Simulation summary

With DD-PBE0, we obtain for H at an interstitial site in low-density amorphous InGaZnO₄, ρ = 4.75 g cm⁻³ (mean over samples, E_F = E_c, versus ½H₂) (remark: a learned potential made the glass; the activation energy is too high, to judge by measurements) a ΔE_f(min) + ΔE_m(long-range) for charge state +1 of 1.24 eV.

With DD-PBE0, we obtain for V_O defect in amorphous In-Zn oxide, In/Zn = 2/1 (mean over samples, E_F = E_c, versus ½O₂) (remark: a learned potential made the glass; not checked against measurements) a ΔE_f(min) + ΔE_m(long-range) for charge state +2 of 2.95 eV.